1. cubic TiWMnFe [F-43m]: r2SCAN Fe 3d PDOS per atom integrated over occupied states 6.8, iron 3d band centre (filled states only, Fermi level at zero) -2.35 eV
2. triclinic Cu6Au2Zn3 [P-1]: r2SCAN Cu 3d PDOS per atom integrated over occupied states 9.8, copper 3d band centre (filled states only, Fermi level at zero) -2.89 eV, Au 5d PDOS per atom integrated over occupied states 9.8, gold 5d band centre (filled states only, Fermi level at zero) -4.86 eV, Zn 3d PDOS per atom integrated over occupied states 10, zinc 3d band centre (filled states only, Fermi level at zero) -7.70 eV
3. Mg4Zn2Al [R-3m]: r2SCAN Zn 3d PDOS per atom integrated over occupied states 10, zinc 3d band centre (filled states only, Fermi level at zero) -7.68 eV, Al 3p PDOS per atom integrated over occupied states 3.6, aluminum 3p band centre (filled states only, Fermi level at zero) -3.13 eV
4. tetragonal Bi2ScO4F [P4/mmm]: r2SCAN O 2p PDOS per atom integrated over occupied states 5.0, band center ε_2p − E_VBM of occupied O states -2.62 eV, F 2p PDOS per atom integrated over occupied states 5.7, band center ε_2p − E_VBM of occupied F states -2.31 eV
5. rhombohedral BiCoSe2 [R-3m]: r2SCAN Se 4p PDOS per atom integrated over occupied states 4.4, selenium 4p band centre (filled states only, Fermi level at zero) -3.64 eV
6. CsCl-type HoAu: r2SCAN Ho 5d PDOS per atom integrated over occupied states 2.2, holmium 5d band centre (filled states only, Fermi level at zero) -2.80 eV, Au 5d PDOS per atom integrated over occupied states 9.6, gold 5d band centre (filled states only, Fermi level at zero) -5.15 eV
7. monoclinic C12H10CrO3S [P21]: r2SCAN+rVV10 Cr 3d PDOS per atom integrated over occupied states 5.2, band center ε_3d − E_VBM of occupied Cr states -1.35 eV, H 1s PDOS per atom integrated over occupied states 0.7, band center ε_1s − E_VBM of occupied H states -5.95 eV, C 2p PDOS per atom integrated over occupied states 2.7, band center ε_2p − E_VBM of occupied C states -5.52 eV
8. Sn3AsS6 [P21/m]: r2SCAN+rVV10 Sn 5s PDOS per atom integrated over occupied states 1.5, tin 5s band centre (filled states only, Fermi level at zero) -6.92 eV, Sn 5p PDOS per atom integrated over occupied states 1.9, As 4s PDOS per atom integrated over occupied states 1.9, arsenic 4s band centre (filled states only, Fermi level at zero) -11.03 eV, As 4p PDOS per atom integrated over occupied states 2.7
9. orthorhombic Ti2RhGa [Cmmm]: r2SCAN Ga 4p PDOS per atom integrated over occupied states 2.6, gallium 4p band centre (filled states only, Fermi level at zero) -3.02 eV
10. C12H13F3N2O4 [P21]: r2SCAN+rVV10 N 2p PDOS per atom integrated over occupied states 3.7, band center ε_2p − E_VBM of occupied N states -5.79 eV, F 2p PDOS per atom integrated over occupied states 5.1, band center ε_2p − E_VBM of occupied F states -5.67 eV
11. Sc2NiGa5 [I4/mmm]: r2SCAN Sc 3d PDOS per atom integrated over occupied states 2.1, scandium 3d band centre (filled states only, Fermi level at zero) -2.16 eV, Ni 3d PDOS per atom integrated over occupied states 8.8, nickel 3d band centre (filled states only, Fermi level at zero) -1.67 eV, Ga 4s PDOS per atom integrated over occupied states 1.1, gallium 4s band centre (filled states only, Fermi level at zero) -6.51 eV
12. rhombohedral Ni3PdO6 [R3]: r2SCAN+U Ni 3d PDOS per atom integrated over occupied states 8.1, band center ε_3d − E_VBM of occupied Ni states -3.47 eV, Pd 4d PDOS per atom integrated over occupied states 7.9, band center ε_4d − E_VBM of occupied Pd states -4.08 eV, O 2p PDOS per atom integrated over occupied states 5.0, band center ε_2p − E_VBM of occupied O states -3.77 eV
13. four-layer hexagonal BaRuO3: r2SCAN Ba 5p PDOS per atom integrated over occupied states 5.9, barium 5p band centre (filled states only, Fermi level at zero) -12.45 eV, Ru 4d PDOS per atom integrated over occupied states 5.9, ruthenium 4d band centre (filled states only, Fermi level at zero) -4.06 eV, O 2p PDOS per atom integrated over occupied states 4.9, oxygen 2p band centre (filled states only, Fermi level at zero) -4.29 eV
14. orthorhombic Zr6MoRh5 [Cmmm]: r2SCAN Zr 4d PDOS per atom integrated over occupied states 2.9, zirconium 4d band centre (filled states only, Fermi level at zero) -2.87 eV, Mo 4d PDOS per atom integrated over occupied states 5.6, molybdenum 4d band centre (filled states only, Fermi level at zero) -1.85 eV, Rh 4d PDOS per atom integrated over occupied states 8.3, rhodium 4d band centre (filled states only, Fermi level at zero) -3.27 eV
15. triclinic C12H18N8O2 [P-1]: r2SCAN+rVV10 C 2p PDOS per atom integrated over occupied states 2.6, band center ε_2p − E_VBM of occupied C states -5.51 eV, H 1s PDOS per atom integrated over occupied states 0.6, band center ε_1s − E_VBM of occupied H states -6.75 eV, O 2p PDOS per atom integrated over occupied states 4.7, band center ε_2p − E_VBM of occupied O states -3.56 eV
16. rhombohedral Ce3Nd5N8 [R-3m]: r2SCAN Ce 5d PDOS per atom integrated over occupied states 1.6, cerium 5d band centre (filled states only, Fermi level at zero) -2.84 eV, Ce 4f PDOS per atom integrated over occupied states 1.0, cerium 4f band centre (filled states only, Fermi level at zero) -1.08 eV, Nd 5d PDOS per atom integrated over occupied states 1.5, neodymium 5d band centre (filled states only, Fermi level at zero) -2.67 eV
17. cubic Ga2Sn [Fd-3m]: r2SCAN Ga 4s PDOS per atom integrated over occupied states 1.3, gallium 4s band centre (filled states only, Fermi level at zero) -5.26 eV, Ga 4p PDOS per atom integrated over occupied states 1.8, gallium 4p band centre (filled states only, Fermi level at zero) -4.57 eV, Sn 5s PDOS per atom integrated over occupied states 1.7, tin 5s band centre (filled states only, Fermi level at zero) -6.08 eV
18. monoclinic C14H16Ag2F6N6O8S2 [C2/m]: r2SCAN+rVV10 F 2p PDOS per atom integrated over occupied states 5.1, band center ε_2p − E_VBM of occupied F states -7.35 eV
19. SrCoPuO5 [C2/c]: r2SCAN+U O 2p PDOS per atom integrated over occupied states 4.8, band center ε_2p − E_VBM of occupied O states -2.85 eV
20. monoclinic MnSbSe2Cl [C2/m]: r2SCAN+rVV10 Mn 3d PDOS per atom integrated over occupied states 5.3, band center ε_3d − E_VBM of occupied Mn states -2.82 eV, Sb 5s PDOS per atom integrated over occupied states 1.9, band center ε_5s − E_VBM of occupied Sb states -8.52 eV, Sb 5p PDOS per atom integrated over occupied states 2.4, Se 4p PDOS per atom integrated over occupied states 4.6
21. tetragonal CsRb2OsO4 [I-4m2]: r2SCAN Cs 5p PDOS per atom integrated over occupied states 5.9, band center ε_5p − E_VBM of occupied Cs states -8.57 eV, Rb 4p PDOS per atom integrated over occupied states 6.0, band center ε_4p − E_VBM of occupied Rb states -11.57 eV, Os 5d PDOS per atom integrated over occupied states 5.4, band center ε_5d − E_VBM of occupied Os states -4.65 eV
22. triclinic C15H8Cl4N2O [P-1]: r2SCAN+rVV10 N 2p PDOS per atom integrated over occupied states 3.6, band center ε_2p − E_VBM of occupied N states -5.15 eV, Cl 3p PDOS per atom integrated over occupied states 5.1, band center ε_3p − E_VBM of occupied Cl states -3.33 eV
23. TiNbAlC [P-6m2]: r2SCAN Ti 3d PDOS per atom integrated over occupied states 2.8, titanium 3d band centre (filled states only, Fermi level at zero) -2.50 eV, Nb 4d PDOS per atom integrated over occupied states 4.1, niobium 4d band centre (filled states only, Fermi level at zero) -2.95 eV, Al 3p PDOS per atom integrated over occupied states 2.2, aluminum 3p band centre (filled states only, Fermi level at zero) -2.79 eV
24. tetragonal HfRu5Ga4 [P4/mmm]: r2SCAN Hf 5d PDOS per atom integrated over occupied states 2.8, hafnium 5d band centre (filled states only, Fermi level at zero) -2.77 eV, Ru 4d PDOS per atom integrated over occupied states 7.5, ruthenium 4d band centre (filled states only, Fermi level at zero) -2.10 eV, Ga 4s PDOS per atom integrated over occupied states 1.0, gallium 4s band centre (filled states only, Fermi level at zero) -7.36 eV
25. trigonal Sr2PdSn6 [P-3m1]: r2SCAN Pd 4d PDOS per atom integrated over occupied states 9.4, palladium 4d band centre (filled states only, Fermi level at zero) -3.47 eV, Sn 5s PDOS per atom integrated over occupied states 1.6, tin 5s band centre (filled states only, Fermi level at zero) -7.19 eV, Sn 5p PDOS per atom integrated over occupied states 2.8, tin 5p band centre (filled states only, Fermi level at zero) -2.95 eV
26. Ba2Pd3Sn [R-3m]: r2SCAN Ba 5p PDOS per atom integrated over occupied states 6.0, barium 5p band centre (filled states only, Fermi level at zero) -14.03 eV, Pd 4d PDOS per atom integrated over occupied states 9.5, palladium 4d band centre (filled states only, Fermi level at zero) -2.92 eV, Sn 5s PDOS per atom integrated over occupied states 1.5, tin 5s band centre (filled states only, Fermi level at zero) -7.75 eV
27. monoclinic Cd2ZnTe3 [Cc]: r2SCAN+rVV10 Cd 4d PDOS per atom integrated over occupied states 10, band center ε_4d − E_VBM of occupied Cd states -8.37 eV, Zn 3d PDOS per atom integrated over occupied states 10, band center ε_3d − E_VBM of occupied Zn states -6.77 eV, Te 5s PDOS per atom integrated over occupied states 1.9, band center ε_5s − E_VBM of occupied Te states -10.92 eV
28. tetragonal Sr2PtGa7 [P-4m2]: r2SCAN Pt 5d PDOS per atom integrated over occupied states 9.1, platinum 5d band centre (filled states only, Fermi level at zero) -3.19 eV, Ga 4s PDOS per atom integrated over occupied states 1.1, gallium 4s band centre (filled states only, Fermi level at zero) -6.64 eV, Ga 4p PDOS per atom integrated over occupied states 2.3, gallium 4p band centre (filled states only, Fermi level at zero) -3.32 eV
29. triclinic C14H12Br4Hg2N4 [P-1]: r2SCAN+rVV10 Hg 5d PDOS per atom integrated over occupied states 9.9, band center ε_5d − E_VBM of occupied Hg states -5.86 eV, C 2p PDOS per atom integrated over occupied states 2.8, band center ε_2p − E_VBM of occupied C states -4.97 eV, N 2p PDOS per atom integrated over occupied states 3.2, band center ε_2p − E_VBM of occupied N states -4.94 eV
30. orthorhombic ordered SbTe0.5Se2.5 [Cmcm]: r2SCAN+rVV10 Se 4p PDOS per atom integrated over occupied states 4.4, selenium 4p band centre (filled states only, Fermi level at zero) -2.49 eV
31. triclinic C8H17N5O2 [P-1]: r2SCAN+rVV10 C 2p PDOS per atom integrated over occupied states 2.6, band center ε_2p − E_VBM of occupied C states -4.80 eV, H 1s PDOS per atom integrated over occupied states 0.6, band center ε_1s − E_VBM of occupied H states -5.23 eV, O 2p PDOS per atom integrated over occupied states 4.8, band center ε_2p − E_VBM of occupied O states -3.28 eV
32. tetragonal ordered Sn0.25Ge0.25Si0.5 [I-42d]: r2SCAN Ge 4p PDOS per atom integrated over occupied states 2.8, band center ε_4p − E_VBM of occupied Ge states -3.91 eV, Si 3p PDOS per atom integrated over occupied states 2.8, band center ε_3p − E_VBM of occupied Si states -3.47 eV